DFT results

Compound; Symmetry; Case; Method; Remark; Result; lab value
HfTiN2; P4/nmm; on the lattice of HfScN2; DFT-PBEsol; -; DOS within ~0.2 eV of EF 0.420 states/eV per atom; -
rhombohedral Nb2CSi; No. 166; -; DFT-PBEsol; -; "DOS within ~0.2 eV of EF 0.681 states/eV per atom; average Fermi velocity 4.832 10⁵ m/s"; -
cubic NaSb; No. 227; -; DFT-PBEsol; -; DOS within ~0.2 eV of EF 0.566 states/eV per atom; -
Pt4SiGe3; Pm; -1.2% biaxial strain in the (001) plane; DFT-PBEsol; -; DOS within ~0.2 eV of EF 0.474 states/eV per atom; -
rhombohedral ordered InP0.5Sb0.5; No. 160; -; PBE+D3(BJ); doubtful; DOS within ~0.2 eV of EF 0.043 states/eV per atom; -
orthorhombic TiNiSi2; No. 31; -; DFT-PBEsol; -; DOS within ~0.2 eV of EF 0.381 states/eV per atom; -
fcc Ru; -; -; DFT-r2SCAN; -; "DOS within ~0.2 eV of EF 1.008 states/eV per atom; average Fermi velocity 7.202 10⁵ m/s"; -
B2 AlCo; -; -; optB86b-vdW; -; "DOS within ~0.2 eV of EF 0.515 states/eV per atom; average Fermi velocity 2.983 10⁵ m/s; Voigt–Reuss–Hill shear modulus 113.3 GPa; isotropic Young's modulus in the Voigt–Reuss–Hill (VRH) scheme 282.8 GPa; stiffness matrix element C11 291.1 GPa; stiffness matrix element C12 134.6 GPa"; Young's modulus = 300 GPa (B2, 250 K)